Simulation summary

In6WO12 (R-3), ion: O, by: vacancy, directions: 1 by r²SCAN (on a learned potential's structures, which DFT didn't relax again where its forces were small, with any size correction from that potential's own relaxations) (remark: here with no correction for the supercell's size) -> activation energy for oxygen migration by the vacancy mechanism along the most favourable path 0.99 eV
Cu2Mg7O9 (I4/mmm), ion: O, by: vacancy, directions: 1 by r²SCAN+U (on a learned potential's structures, which DFT didn't relax again where its forces were small, with any size correction from that potential's own relaxations) (remark: here with no correction for the supercell's size) -> activation energy for oxygen migration by the vacancy mechanism along the most favourable path 3.11 eV
NaLi3MoO5 (P-1), ion: O, by: vacancy, directions: 1 by r²SCAN+U (on a learned potential's structures, which DFT didn't relax again where its forces were small, with any size correction from that potential's own relaxations) -> activation energy for oxygen migration by the vacancy mechanism along the most favourable path 1.65 eV
Ca2Hf7O16 (R-3) by r²SCAN (on a learned potential's structures, which DFT didn't relax again where its forces were small, with any size correction from that potential's own relaxations) -> activation energy for oxygen migration by the vacancy mechanism along the most favourable path 1.32 eV
Cu3HfO11Ta3 (R-3c), ion: O, by: vacancy, directions: 1 by r²SCAN+U (on a learned potential's structures, which DFT didn't relax again where its forces were small, with any size correction from that potential's own relaxations) (remark: here with no correction for the supercell's size) -> activation energy for oxygen migration by the vacancy mechanism along the most favourable path 0.23 eV